compound, symmetry, case, method, remark, result
TaWSe3Te, P3m1, "neutral tellurium antisite on the tungsten site (next to 6 Se), 36-atom simulation cell", OFR2, "doubtful: the cells may differ in a second way, such as a distortion that only some of them made, so their differences needn't come from the stated change", DOS near E_F (about ±0.4 eV) 0.428 states/eV per atom
KTaO3, Cmmm, "neutral Ta vacancy, 40-atom cell, from the pure elements", LDA, doubtful: it includes the strain energy of another functional's geometry, energy of formation 14.43 eV
H2MgHgO2F2, Pm, -, PBEsol, -, isotropic aggregate V_S 1.726 km s⁻¹; Θ_D (elastic) 265.8 K
InSb5Te9, P1, "neutral tellurium vacancy (site 3 of 9), 30-atom simulation cell", rVV10, -, DOS near E_F (about ±0.4 eV) 0.310 states/eV per atom
YNiZn11, P-1, "neutral nickel antisite on the zinc site (next to 10 Zn), 26-atom simulation cell", OFR2, -, DOS near E_F (about ±0.4 eV) 0.411 states/eV per atom
LiIO3, P3, "neutral H interstitial, 30-atom cell, from the pure elements", r²SCAN, doubtful: two programs disagree under PBEsol, energy of formation 1.01 eV
Ca2BiAsO6, Cmc2_1, "antimony at the bismuth position, 1 in every 4 substituted", HSE06, -, lattice parameter a 8.905 Å; b 12.17 Å; lattice parameter c 5.508 Å; average distance from the impurity site to the 4 nearest atoms 2.086 Å; volume change per atom 0.091 %
HfPdAgIn, F-43m, -, PBEsol, without LO-TO splitting, highest-frequency Γ mode without LO–TO splitting 147 cm⁻¹
Sc2AsTe, R-3m, "bromine at the tellurium position, 1 in every 7 substituted", r²SCAN, -, lattice parameter a 3.974 Å; lattice parameter c 20.06 Å; average distance from the impurity site to the 6 nearest atoms 3.056 Å; volume change per atom -0.326 %
HfVMnSi2, C2/m, -, PET-OMat-S (machine-learned potential), -, formation energy -0.51 eV/atom
Pd8AuZn2, C2/m, -, SevenNet-l3i5 (machine-learned potential), -, shear modulus (VRH average) 37.46 GPa; Young's modulus E in the Hill approximation 103.9 GPa; ν_H 0.386; polycrystalline P-wave velocity 4.183 km s⁻¹; isotropic aggregate V_S 1.802 km s⁻¹; Θ_D (elastic) 243.5 K
Sc3Au2Cu, P4/mmm, -, rev-vdW-DF2, doubtful: it includes the strain energy of another functional's geometry, formation energy -0.66 eV/atom
InGa2TeSe2, P3m1, "phosphorus at the tellurium position (site 2 of 2), 1 in every 8 substituted", HSE06+D3(BJ), doubtful, total magnetization of the cell 1 μ_B
Cd3HgZn2Te6, Pm, -, M11-L, -, calculated maximum bandgap in the neighbourhood of the Fermi energy 1.710 eV; calculated E_gap (HOMO-LUMO) 1.710 eV
Co3Cu2, Cm, "gold at the copper position (next to 10 Co and 2 Cu), 1 in every 12 substituted", r²SCAN, -, lattice parameter a 9.375 Å; b 2.497 Å; lattice parameter c 9.705 Å; average distance from the impurity site to the 12 nearest atoms 2.578 Å; volume change per atom 2.115 %
LiFeO3, R-3, -, LAK, -, maximum local spin moment 2.608 μ_B
PtPdNi2Ge4, Pm, "gallium at the platinum position, 1 in every 4 substituted", r²SCAN, -, DOS near E_F (about ±0.4 eV) 0.343 states/eV per atom
Co2PtNi, I4/mmm, "neutral Ni-on-Pt antisite, 36-atom cell, from the pure elements", r²SCAN, -, energy of formation 0.50 eV
Cr2B, -, "(010) film, about 7 Å thick", HSEsol, -, calculated E_g 0.00 eV
TaNbIn, I4mm, "neutral Nb-on-Ta antisite, 27-atom cell", HSEsol, -, DOS near E_F (about ±0.4 eV) 0.582 states/eV per atom
Mg2CdZn5O8, Pm, -, AM05, -, volume 12.4 A^3/atom
CuZn15, P-6m2, "gallium at the zinc position (site 1 of 5), 1 in every 45 substituted", r²SCAN, doubtful, energy of substitution 0.43 eV
Sc5Ru4Au, P4/mmm, "(110) surface, 9.1 Å film", HSE06, -, DOS near E_F (about ±0.2 eV) 0.596 states/eV per atom
Nb3Co8Al, P3m1, "neutral Co-on-Nb antisite (next to 1 Al, 12 Co and 3 Nb), 36-atom cell", r²SCAN, -, DOS near E_F (about ±0.4 eV) 1.015 states/eV per atom; spin polarization around the Fermi energy -34.16 %; total magnetization of the cell 41.6 μ_B; maximum local spin moment 1.828 μ_B